First-principles data

DFT-LDA gives HfSnGe2O8 (space group P-1) an average nearest-neighbor distance around Ge (CN = 6) of 1.905 angstrom.
GGA-PBEsol predicts that PtPd2NiSiGe3 (space group Pm, monoclinic) has an average nearest-neighbor distance around Ge (CN = 6) of 2.536 angstrom and an average nearest-neighbor distance around Si (CN = 6) of 2.467 angstrom.
GGA-PBEsol gives Te2GeO6 (space group P2_1/c, monoclinic) an average nearest-neighbor distance around Ge (CN = 6) of 1.900 angstrom.
GGA-PBE predicts that Ge2ZrTiO8 (space group P2, monoclinic) has an average nearest-neighbor distance around Ge (CN = 6) of 1.939 angstrom.
GGA-PBE predicts that SnHfGeSiO8 (space group P2, monoclinic) has an average nearest-neighbor distance around Ge (CN = 6) of 1.963 angstrom and an average nearest-neighbor distance around Hf (CN = 6) of 2.081 angstrom.
GGA-PBEsol predicts that SnGeSi6O16 (space group C2/m, monoclinic) has an average nearest-neighbor distance around Ge (CN = 6) of 1.902 angstrom and an average nearest-neighbor distance around Sn (CN = 6) of 1.990 angstrom.